Calculated properties

We ran r2SCAN+U on tetragonal magnesium vanadium oxide (Mg2VO4) in I4_1/amd, #141 and found that its electron effective mass mn* (density of states) is 5.8 m₀, its Nc at 300 K is 3.5e+20 per cm³, its energy separation to the next conduction band of the same spin is 0.00 eV, its energy separation to the opposite-spin conduction band minimum is 0.88 eV, its hole effective mass is 4.2 m₀ and its valence band DOS mass is 3.7 m₀.